Simulation summary

When a neutral interstitial nitrogen atom (Nᵢ) in FePd₇ in Fm-3m (32-atom host supercell) is calculated with HSE06, the density of states within about 0.4 eV of the Fermi level is 0.580 states/eV per atom, the spin polarisation near the Fermi level is -52.92 %, the net spin moment of the cell is 22.02 μB and the largest spin moment on one atom is 3.883 μB. When iridium on the cobalt site (Ir_Co) (site 2 of 4) in Co₄Si₅ in P2₁/m (substitution level 1/16) is calculated with HSE06, the density of states within about 0.4 eV of the Fermi level is 0.127 states/eV per atom. When Mg2RhAl4Ge2 in C2/m is calculated with PBEsol, the density of states within about 0.4 eV of the Fermi level is 0.260 states/eV per atom. When PdPtNiTe₆ in P312 is calculated with r2SCAN, the density of states within about 0.4 eV of the Fermi level is 0.448 states/eV per atom and the energy of mixing from Pd2NiTe6 and Pt2NiTe6 in the P-31m structure is 1.933 meV/atom. When La₆CoZn₂ in P-62m is calculated with r²SCAN+SOC, the density of states within about 0.4 eV of the Fermi level is 1.150 states/eV per atom. We ran r2SCAN on a neutral Al-on-Nb antisite in NbNiCuAl in F-43m (32-atom cell) and found that its density of states within about 0.4 eV of the Fermi level is 0.424 states/eV per atom. When gold on the palladium site (Au_Pd) in Ta₃Pd₂ in I4/mmm (25% Au-doped) is calculated with HSE06, the density of states within about 0.4 eV of the Fermi level is 0.533 states/eV per atom. When Ag₃Cu₄ in R3 is calculated with LDA, the density of states within about 0.4 eV of the Fermi level is 0.285 states/eV per atom. When Ni₈Ga₂Sb in C2/m is calculated with HSE06, the density of states within about 0.4 eV of the Fermi level is 0.495 states/eV per atom. We ran HSE03 on TaZn in P4/nmm and found that its density of states within about 0.4 eV of the Fermi level is 0.675 states/eV per atom. When TiAu₂Al in Fm-3m is calculated with HSE06, the density of states within about 0.4 eV of the Fermi level is 0.346 states/eV per atom. We ran LDA on a neutral nickel antisite on the copper site (Ni_Cu) in LaYNiCu in Amm2 (24-atom host supercell) and found that its density of states within about 0.4 eV of the Fermi level is 0.851 states/eV per atom. We ran rVV10 on a neutral Ta vacancy (next to 6 Se) in TaWSSe3 in P3m1 (36-atom cell) and found that its density of states within about 0.4 eV of the Fermi level is 0.351 states/eV per atom. We ran N12 on Ge substituting for In (6-fold site) in Ni2AgIn in P-3m1 (1 in 9) and found that its density of states within about 0.4 eV of the Fermi level is 0.766 states/eV per atom. We ran r2SCAN on a neutral La vacancy in SrLaAuGe in F-43m (32-atom cell) and found that its density of states within about 0.4 eV of the Fermi level is 0.431 states/eV per atom. When Sn₅Te₇ in P-3m1 is calculated with r2SCAN, the density of states within about 0.4 eV of the Fermi level is 0.475 states/eV per atom. When a neutral vacancy on the tantalum sublattice (V_Ta) in TaSn₂S₃Se₃ in P3m1 (36-atom host supercell) is calculated with rMS-RPBEl, the density of states within about 0.4 eV of the Fermi level is 0.185 states/eV per atom. We ran PBEsol on RhCo₃Ni₂ in Pm (remark: doubtful: it relaxed to a cell whose proportions differ from the given one's by over 8%) and found that its density of states within about 0.4 eV of the Fermi level is 1.118 states/eV per atom, its spin polarisation near the Fermi level is -43.19 % and its largest spin moment on one atom is 1.806 μB. When Hf₃Si₂ in P4/mbm is calculated with HSEsol, the density of states within about 0.4 eV of the Fermi level is 0.514 states/eV per atom. We ran PBEsol on silicon on the bismuth site (Si_Bi) in Ba₃BiO in R-3m (substitution level 1/7) and found that its density of states within about 0.4 eV of the Fermi level is 0.468 states/eV per atom. When a neutral vacancy on the platinum sublattice (V_Pt) (site 1 of 7) in Ru₅Pt₇ in Cm (36-atom host supercell) is calculated with r2SCAN, the density of states within about 0.4 eV of the Fermi level is 0.983 states/eV per atom. We ran HSE06 on tantalum on the zirconium site (Ta_Zr) (7-fold site) in Zr₅Ge₄ in P6₃/mcm (substitution level 1/20) and found that its density of states within about 0.4 eV of the Fermi level is 0.359 states/eV per atom. We ran EV93 on Ti8Ir2Ga in C2/m and found that its density of states within about 0.4 eV of the Fermi level is 1.066 states/eV per atom. We ran r²SCAN-L on a neutral silver antisite on the palladium site (Ag_Pd) (site 1 of 3) in Pd₃AgSe₆ in R3 (40-atom host supercell) (remark: doubtful) and found that its density of states within about 0.4 eV of the Fermi level is 0.487 states/eV per atom. We ran PBEsol on CaPtAl in Pbcm and found that its density of states within about 0.4 eV of the Fermi level is 0.467 states/eV per atom, its shear modulus (Hill average) is 33.75 GPa, its Young's modulus (Hill average) is 88.45 GPa, its Poisson's ratio (Hill average) is 0.310, its longitudinal speed of sound in a polycrystal is 4.150 km/s and its transverse speed of sound in a polycrystal is 2.177 km/s. When Ni₂CuAl₄ in C2/m is calculated with vdW-DF3-opt2 (remark: doubtful), the density of states within about 0.4 eV of the Fermi level is 0.314 states/eV per atom. When hafnium on the scandium site (Hf_Sc) in cubic ScN (12.5% Hf-doped) is calculated with optB88-vdW, the density of states within about 0.4 eV of the Fermi level is 0.107 states/eV per atom. We ran vdW-DF-cx on a neutral H interstitial in HfWRuC in P-6m2 (32-atom cell) and found that its density of states within about 0.4 eV of the Fermi level is 0.514 states/eV per atom. When NiAs-type AlAs in P63/mmc is calculated with r²SCAN+D3(BJ), the density of states within about 0.4 eV of the Fermi level is 0.180 states/eV per atom. We ran OFR2 on a neutral interstitial argon atom (Arᵢ) in Sc₃ZnO in Pm-3m (40-atom host supercell) and found that its density of states within about 0.4 eV of the Fermi level is 0.525 states/eV per atom. When a neutral aluminum antisite on the gold site (Al_Au) (4-fold site) in Au₄AlP₁₀ in R3m (30-atom host supercell) is calculated with LAK, the density of states within about 0.4 eV of the Fermi level is 0.114 states/eV per atom. We ran r²SCAN+SOC on fluorine on the nitrogen site (F_N) in La₇BiSb₂N₂ in I4/mmm (10% F-doped) and found that its density of states within about 0.4 eV of the Fermi level is 0.789 states/eV per atom.